compound & space group & method & X-ray absorption cross section at the first maximum of the oxygen K edge in the full-core-hole approximation [Mb] & O K-edge first-peak energy with a full core hole [eV] & position of the first maximum in the first derivative of the full-core-hole O K-edge XAS spectrum [eV] & energy of the strongest O K-edge peak (full core hole) [eV] \\
\hline
CuRu3O12 & R3c & r2SCAN, with a whole hole & 1.955 & 531.7 & 529.1 & 531.7 \\